Calculations on W₃TeSe₄S (space group Cm) with r²SCAN+rVV10 yield a bulk modulus of 49 GPa.
With HSE06 with spin-orbit coupling, we obtain for Ge₃AsTe₃ (space group R3m) a band gap with spin-orbit coupling in HSE06 of 0.28 eV, a spin splitting at the valence edge in HSE06 of 167 meV, a spin splitting at the conduction edge in HSE06 of 125 meV, a valley splitting of the valence edge in HSE06 of 167 meV and an excess of the least direct gap over the band gap with spin-orbit coupling in HSE06 of 0.01 eV.
Calculations on MnV₅Cl₁₂ (space group C2/m) with r²SCAN+U+rVV10 (remark: without scattering by spins) yield a lattice thermal conductivity along a at 300 K by the Boltzmann equation in r2SCAN+U of 12.11 W/(m K), a lattice thermal conductivity along b at 300 K by the Boltzmann equation in r2SCAN+U of 10.14 W/(m K), a lattice thermal conductivity along c at 300 K by the Boltzmann equation in r2SCAN+U of 1.39 W/(m K), a mean lattice thermal conductivity with one isotope of each element at 300 K by the Boltzmann equation in r2SCAN+U of 7.87 W/(m K) and a lattice thermal conductivity in its best direction at 300 K by the Boltzmann equation in r2SCAN+U of 12.11 W/(m K).
With Boltzmann equation in the hybrid HSE06, we obtain for CsCuO (space group I4/mmm) (temperature: 300) a mean lattice thermal conductivity in HSE06 at 300 K of 0.84 W/(m K), a lattice thermal conductivity in its worst direction at 300 K by the Boltzmann equation in HSE06 of 0.83 W/(m K), a ratio of the best direction's lattice thermal conductivity to the worst's at 300 K by the Boltzmann equation in HSE06 of 1.06, a mean width of the phonons, as a share of their frequency, at 300 K by the Boltzmann equation in HSE06 of 4.60 % and a share of the lattice thermal conductivity that is tunnelling between modes at 300 K by the Boltzmann equation in HSE06 of 17.56 %.
Calculations on GeSi₂S₆ (space group Fdd2) with r²SCAN+rVV10 yield a volume of 24.0 Å³ per atom.
Calculations on Sc₈ZrN₆ (space group R3̄) with r2SCAN yield a phonon-limited resistivity at 300 K along the best direction in r2SCAN of 17.54 μΩ cm and a product of density and phonon-limited resistivity at 300 K of 100.9 μΩ cm g/cm³.
Calculations on Ca₂Ni₃O₈ (space group C2/m) (temperature: 600, bands: hse06, carriers: holes, doping: 19) with phonons at Γ and the response to a field (r²SCAN+U+rVV10) yield a static permittivity, as AMSET was given it of 11.3 and a polar phonon's effective energy of 59 meV.
With r2SCAN, we obtain for CdInSbTe (space group R3m) a calculated least direct gap of 0.45 eV.
With Boltzmann equation in r²SCAN+rVV10, we obtain for Al₂GeSe (space group P4̄m2) (temperature: 300, grain: 20) a mean lattice thermal conductivity at 300 K by the Boltzmann equation in r2SCAN of 24.44 W/(m K), a lattice thermal conductivity in its worst direction at 300 K by the Boltzmann equation in r2SCAN of 23.09 W/(m K), a ratio of the best direction's lattice thermal conductivity to the worst's at 300 K by the Boltzmann equation in r2SCAN of 1.09, a mean width of the phonons, as a share of their frequency, at 300 K by the Boltzmann equation in r2SCAN of 0.90 %, a share of the lattice thermal conductivity that is tunnelling between modes at 300 K by the Boltzmann equation in r2SCAN of 0.21 % and a mean lattice thermal conductivity in r2SCAN with dispersion forces at 300 K in grains of 20 nm of 5.19 W/(m K).
Calculations on Y4Cu2Cd3 (space group P2/m) with r²SCAN with the coupling to phonons yield a Sommerfeld coefficient γ in r2SCAN, with any correction for spin-orbit coupling of 22.72 mJ/(mol K²).
Calculations on SnSe₂ (tin diselenide) (space group P4₂/nmc) with r²SCAN+rVV10 yield a magnetic moment of 0.00 μB per atom.
With r²SCAN+rVV10, we obtain for Ca4(O2)F6 (space group Cmmm) a shear modulus of 44 GPa and a Young's modulus of 114 GPa.
With DD-RSH-CAM with spin-orbit coupling, we obtain for LiCaCuGeS₄ (space group Pc) a calculated band gap of 4.07 eV.
With r²SCAN+rVV10, we obtain for the (011̄2) facet of Sn₄O₃F₂ (space group R3) a surface energy of 0.25 J/m².
With r²SCAN+rVV10, we obtain for SrZrTe₂ (space group P6₃/mmc) a formation energy of -1.32 eV per atom.
Calculations on CaLaO(O₂)F (space group Cm) with r2SCAN yield a formation energy of -3.15 eV per atom.
Calculations on Fe₅AlS₈ (space group F4̄3m) (double counting: fixed, bands: r2scan, kelvin: 600, wavelength: 5000) with r²SCAN+DMFT at 600 K with no U on the anions and a fixed double counting yield a paramagnet's gap in DMFT's optics of 0.0 eV, a reflectance at 5000 nm by DMFT of 61 %, an absorption coefficient at 5000 nm by DMFT of 9.9 per μm, a weight of the conductivity under 0.5 eV by DMFT, as a share of the bands' of 99 %, a solar absorptance of a metal's flat surface by DMFT of 51 % and a daylight transmittance of a metal's 10 nm film by DMFT of 30 %.
Calculations on Hf₂ZrO₆ (space group Imma) with r2SCAN yield a density of 7.11 g/cm³, an energy above competing phases of 39 meV/atom and a cohesive energy of 7.68 eV/atom.
With r2SCAN, we obtain for MnCd₂In₄Sn₂ (space group C2/m) a volume of 25.5 Å³ per atom.
With r2SCAN, we obtain for the (211) surface of Ir3Ga3Ge4 (space group Im-3m) a surface energy of 1.28 J/m².
Calculations on Ag2ZnSnS4 (space group I-4) with r2SCAN yield a volume of 23.0 Å³ per atom.
Calculations on the (111) facet of ThIrSb₃ (space group Pbcm) with r2SCAN yield a surface energy of 0.89 J/m².
With r2SCAN, we obtain for the (116) facet of NdNi₂Sb₂ (space group I4/mmm) (nonmagnetic calculation) a surface energy of 0.70 J/m².
Calculations on Rb2Ni2Cr3O12 (space group P213) (temperature: 300) with Boltzmann equation in PET-OMat, on a structure that the potential relaxed and DFT didn't yield a mean width of the phonons, as a share of their frequency, at 300 K by the Boltzmann equation in a learned potential of 9.56 %.
Calculations on Na2BaCoO4 (space group I-42m) (temperature: 300) with Boltzmann equation in PET-OMat, on a structure that the potential relaxed and DFT didn't yield a mean lattice thermal conductivity at 300 K by the Boltzmann equation in a learned potential of 1.46 W/(m K), a lattice thermal conductivity in its best direction at 300 K by the Boltzmann equation in a learned potential of 1.64 W/(m K), a lattice thermal conductivity in its worst direction at 300 K by the Boltzmann equation in a learned potential of 1.10 W/(m K), a ratio of the best direction's lattice thermal conductivity to the worst's at 300 K by the Boltzmann equation in a learned potential of 1.49, a mean lattice thermal conductivity with one isotope of each element at 300 K by the Boltzmann equation in a learned potential of 1.46 W/(m K) and a mean width of the phonons, as a share of their frequency, at 300 K by the Boltzmann equation in a learned potential of 6.50 %.
With PBEsol, we obtain for AcMgCdAl₂ (space group P4₂/mmc) a formation energy of -0.30 eV per atom.
Calculations on Ca₂CdO₂Cl₂ (space group C2/m) with HSE06 yield a formation energy of -2.27 eV per atom.
Calculations on Tl₁₂GeO₄(TeO₃)₄ (space group I4̄3m) with r²SCAN with independent particles and HSE06's gap, at 589 nm yield a birefringence at 589 nm, if that lies below the direct gap of 0.000 and a refractive index at 589 nm, if that lies below the direct gap of 2.36.
With r2SCAN, we obtain for AlHO (space group Cmmm) a formation energy of -1.77 eV per atom.
Calculations on Ti2N2BrF (space group P4/nmm) with r²SCAN+rVV10 yield a density of 3.83 g/cm³ and a cohesive energy of 5.69 eV/atom.
With r2SCAN, we obtain for the (110) facet of (SF₃)(BF₄) (trifluorosulfonium tetrafluoroborate) (space group I4̄2m) an ionization energy of 9.38 eV.
Calculations on Ag₃Sn₄SiP₆ (space group I4̄2m) with r2SCAN yield a bulk modulus of 64 GPa.